DFT results

compound & space group & case & theory & remark & result & experimental value \\
\hline
zirconium silicate & No. 216 & - & DFT-PBEsol & - & formation energy -3.06 eV per atom & ZrSiO4 (phase not stated): formation enthalpy = -2023.8 kJ/mol (298 K) \\
hcp tantalum & No. 194 & - & DFT-r2SCAN & - & density of states within about 0.2 eV of the Fermi level 1.185 states/eV per atom; mean Fermi velocity 5.222 10⁵ m/s & - \\
SrMg$_{2}$CO & No. 156 & -0.8% (10-10) biaxial strain & SevenNet-0 (machine-learned potential) & without LO-TO splitting & highest zone-center phonon frequency 538 cm⁻¹ & - \\
Mg2CuO3 & Immm & - & BLYP & - & calculated band gap 0.00 eV & - \\
indium phosphide & - & - & HSE06@PBE & - & calculated band gap 1.08 eV & band gap = 1.34 eV (298 K) \\
vanadium diselenide & - & two-dimensional (2D) nanosheet, under an in-plane biaxial strain of +0.8% & DFT-PBEsol & not the ground state; doubtful & density of states within about 0.2 eV of the Fermi level 0.700 states/eV per atom; largest spin moment on one atom 0.291 μB & - \\
titanium disulfide & - & two-dimensional (2D) nanosheet, cell parameters taken from HfS$_{2}$ & DFT-HSE06 & - & electron affinity 5.39 eV & - \\
boron nitride & No. 187 & - & PBE+D2 & - & lowest optical phonon at the zone centre (negative if imaginary) 71.88 cm⁻¹ & - \\